DFT-LDA run on monoclinic NaBiO₃ (space group C2/m) (remark: doubtful) finished: hole mass (harmonic mean over directions) = 4.660 m_e
DFT-LDA run on Ge3C (space group P3m1) finished: volume = 16.9 Å³/atom